Simulation summary

According to HISS, F on O's site in amorphous InGaZnO4 (cooled at 270 K/ps) (at an O site originally bonded to Zn at 1.93 Å, In at 2.06 Å, In at 2.13 Å) (remark: a learned potential made the glass; not checked against measurements; one site in one model) has a reaction energy for filling the oxygen vacancy with ½F2 (charge state 0 → +1, Fermi level at the CBM, negative if favorable) of -4.90 eV and a reaction energy for filling the oxygen vacancy with ½F2 (charge state +2 → +1, Fermi level at the CBM, negative if favorable) of -5.27 eV.